Calculated properties

| Crystal | System | Theory | Remark | Result |
|---|---|---|---|---|
| isolated neutral Y–La atom pair | different orbitals for different spins, lowest state found | scalar-relativistic Hartree-Fock | unlike r2SCAN's | net number of unpaired spins (0.45 Å apart) 2; net number of unpaired spins (2 Å apart) 6; net number of unpaired spins (2.2 Å apart) 6; net number of unpaired spins (2.4 Å apart) 6 |
| missing O atom with F added, near the boundary of amorphous HfO2 on amorphous In2O3 | a-In2O3 side of interface 1, d = 0.6 Å | HSE06 | one site in one model; not checked against measurements | binding energy (positive if bound) relative to a free F atom (charge +1 before and after) 5.38 eV |